gaseous Ta(O)Me2⁺, singlet, cation of: dimethyloxotantalum | ωB97X-D3(BJ) | Ta Hirshfeld charge 1.16 e | O Hirshfeld charge -0.27 e | Hirshfeld partial charge on each Me ligand 0.05 e
amorphous multicomponent oxide with In, Ga and Zn cations in a mole ratio of 2:2:1, Ga atom (bonded to 4 O; 2.68 Å from the defect) at interstitial H (charge -1; as a hydroxyl; nearest metals Ga at 2.7 Å, In at 2.7 Å, In at 2.8 Å, In at 2.9 Å and In at 3.1 Å) | DFT (r2SCAN) (remark: not checked against measurements; a learned potential made the glass; metals trap two of the electrons, and in HSE06 such forms are almost never as stable as charge +1; without the cell's charged background, about 0.2 eV higher per unit of positive charge; with the core hole its sign may differ) | initial-state ΔBE(Ga 1s) vs. the Ga mean in the defect-free film 0.28 eV | initial-state ΔBE(Ga 1s) vs. the same atom without the defect 0.15 eV
Si-O bond breaking by the HF/H$_3$O⁺ pair in the water-solvated Si(CH$_3$)$_3$-OSiH$_3$ cluster model of a low-dielectric-constant organosilicate, 3 further explicit waters, etchant at 1 mol/L, its parts already together, direct path with no adduct | ωB97M-V/SMD//B3LYP-D4 (remark: this method missed its lab check; the change with temperature is unreliable) | ΔG‡ at 80 °C (maximum rise in G from the reactants or any prior minimum) 89.3 kJ mol⁻¹ | log₁₀(k$_{TST}$/s⁻¹) per bond (80 °C, [preassociated etchant] = 1 M) -0.3
the aqueous cleavage of the Si-O bond of Si(OCH3)2(CH2OC(O)(C(CH3)(=CH2)))-OCH3 by OH⁻, 3 further explicit waters, etchant at 1 mol/L, associative path | ωB97M-V/C-PCM//B3LYP-D4 (remark: this method missed its lab check) | Gibbs free energy of the reactant complex relative to the separated reactants at 25 °C 35.5 kJ mol⁻¹ | Gibbs energy of activation Δ‡G for TS1 measured from the isolated reactants (formation of the Si-O bond, 25 °C) 56.0 kJ mol⁻¹ | relative Gibbs energy of the intermediate adduct (25 °C, separated reactants taken as zero) 8.9 kJ mol⁻¹ | ΔG(separated reactants → TS2) for Si–O bond cleavage with 2 transfers of H at 25 °C 33.9 kJ mol⁻¹ | Gibbs free energy of the product complex relative to the separated reactants at 25 °C -16.6 kJ mol⁻¹
clean TiN(100), reaction [C4H9S]* + Ru(chd)(CO)3 → [C4H9S]Ru(chd)(CO)2* + CO (Ru(chd)(CO)3 = tricarbonyl(1,3-cyclohexadiene)ruthenium) at a full inhibitor layer of butanethiol (bound by BuSH → C4H9S* + ½ H2; 5.6 per nm²), less one molecule per cell,, 1.78 nm² cell, gas at 10 Pa | transition-state theory on r2SCAN+rVV10 (remark: not checked against measurements; a higher saddle may lie on the way; an unconfirmed saddle; the reference layer relaxed to a lower form; with estimated vibrations) | log10 of the pre-exponential factor for the reaction from the adsorbed state in s⁻¹ at 250 °C 11.3 | log10[k(250 °C)/s⁻¹] for the adsorbed precursor state reacting -14.5
isolated neutral H–Ga atom pair, lowest electronic state found, classical scattering by the repulsive part of the potential, H striking Ga at rest, by laboratory energy | scalar-relativistic r2SCAN (remark: not checked against measurements) | nuclear contribution to the stopping cross section at 101 eV 2.29 eV Å² | nuclear contribution to the stopping cross section at 304 eV 3.06 eV Å² | nuclear contribution to the stopping cross section at 1014 eV 3.70 eV Å² | nuclear contribution to the stopping cross section at 3043 eV 3.44 eV Å²
splitting of surface-bound BC into surface-bound B and C atoms on (10$\bar{1}$2)-oriented, Si-terminated TaSi$_2$ | harmonic transition-state theory on r2SCAN+rVV10//rev-vdW-DF2 (remark: the same calculation in rev-vdW-DF2 missed its lab check on barriers; the surface itself rearranges) | log10 of the site-normalized backward rate constant in s⁻¹ at unit coverages, 300 °C 3.3
gas-phase reaction Co(CO)2(NO)(N2) → Co(CO)(NO)(N2) + CO | PBE0-D3(BJ) | Co-C bond distance to the departing ligand in the reactant complex 1.812 angstrom | Σ(Wiberg-Mayer bond orders) to the leaving ligand 0.69 | relaxed force constant of the dissociating bond 220 N/m | atoms-in-molecules (AIM) charge on the leaving ligand in the reactant -0.15 e | non-ZPE-corrected dissociation energy to fragments in their unrelaxed geometries 165 kJ mol⁻¹